{"compound": "CrNiIr2", "space_group": "Pmmm, No. 47", "method": "r2SCAN", "⟨ε_2^inter⟩ (800–2500 nm)": 75}
{"compound": "Mg2GaSi", "space_group": "P21/m", "method": "r2SCAN", "⟨ε_2^inter⟩ (800–2500 nm)": 6.4}
{"compound": "La4Pt2I3", "space_group": "P-3m1", "method": "r²SCAN+rVV10", "⟨ε_2^inter⟩ (800–2500 nm)": 14}
{"compound": "MgFeRh", "space_group": "P4/nmm, No. 129", "method": "r2SCAN", "⟨ε_2^inter⟩ (800–2500 nm)": 24}
{"compound": "Sc2Zn15In2", "space_group": "R-3m, No. 166", "method": "r2SCAN", "⟨ε_2^inter⟩ (800–2500 nm)": 46}
{"compound": "Ru2Al9", "space_group": "P21/c, No. 14", "method": "r2SCAN", "⟨ε_2^inter⟩ (800–2500 nm)": 31}
{"compound": "Ca3Pd2Pt", "space_group": "Cmmm", "method": "r2SCAN", "⟨ε_2^inter⟩ (800–2500 nm)": 44}
{"compound": "LaAu2InGe", "space_group": "P4/nmm, No. 129", "method": "r2SCAN", "⟨ε_2^inter⟩ (800–2500 nm)": 24}
{"compound": "Sc2MgRh4In", "space_group": "P4/mmm, No. 123", "method": "r2SCAN", "⟨ε_2^inter⟩ (800–2500 nm)": 40}
{"compound": "Sc2Rh5InSi2", "space_group": "P4/mbm, No. 127", "method": "r2SCAN", "⟨ε_2^inter⟩ (800–2500 nm)": 31}
{"compound": "Zr2GaSi", "space_group": "Amm2, No. 38", "method": "r2SCAN", "⟨ε_2^inter⟩ (800–2500 nm)": 23}
{"compound": "La6PtGa2", "space_group": "P-62m, No. 189", "method": "r2SCAN", "⟨ε_2^inter⟩ (800–2500 nm)": 55}
{"compound": "Co2RuGaC", "space_group": "P4/mmm, No. 123", "method": "r2SCAN", "⟨ε_2^inter⟩ (800–2500 nm)": 26}
{"compound": "NdNi2Ge2", "space_group": "I4/mmm, No. 139", "method": "r2SCAN", "⟨ε_2^inter⟩ (800–2500 nm)": 21}
{"compound": "Zr4Ge2CN", "space_group": "P-3m1, No. 164", "method": "r2SCAN", "⟨ε_2^inter⟩ (800–2500 nm)": 28}
{"compound": "Ag5Zn3", "space_group": "Cmmm, No. 65", "method": "r2SCAN", "⟨ε_2^inter⟩ (800–2500 nm)": 20}
{"compound": "Ca2MgRh4As3", "space_group": "P-4m2, No. 115", "method": "r2SCAN", "⟨ε_2^inter⟩ (800–2500 nm)": 35}
{"compound": "Sr2AuAl7", "space_group": "P-4m2, No. 115", "method": "r2SCAN", "⟨ε_2^inter⟩ (800–2500 nm)": 30}
{"compound": "LaIrIn2", "space_group": "Cmcm, No. 63", "method": "r2SCAN", "⟨ε_2^inter⟩ (800–2500 nm)": 23}
{"compound": "Co4InGe6", "space_group": "I-42m", "method": "r2SCAN", "⟨ε_2^inter⟩ (800–2500 nm)": 22}
{"compound": "BaAu9Bi2", "space_group": "R-3m, No. 166", "method": "r2SCAN", "⟨ε_2^inter⟩ (800–2500 nm)": 39}
{"compound": "TiPdP", "space_group": "P-62m, No. 189", "method": "r2SCAN", "⟨ε_2^inter⟩ (800–2500 nm)": 25}
{"compound": "Y4Ga5Ge2", "space_group": "P2/m, No. 10", "method": "r2SCAN", "⟨ε_2^inter⟩ (800–2500 nm)": 33}
{"compound": "Mg2Au9Zn3", "space_group": "C222, No. 21", "method": "r2SCAN", "⟨ε_2^inter⟩ (800–2500 nm)": 45}